{"compound": "BaMgAu2Zn2", "space_group": "P-3m1", "system": "(01-12) surface, ending in Au over BaMgZn2", "method": "DFT (r2SCAN)", "mean in-plane tensile surface stress [N/m]": 0.3}
{"compound": "calcio-olivine (Ca2SiO4)", "method": "DFT (r2SCAN)", "E_hull [meV atom⁻¹]": 0.0, "energy of cohesion [eV per atom]": 6.21, "theoretical density [g/cc]": 2.98, "measured": "density = 2.969 g/cm³ (olivine, from X-ray cell)"}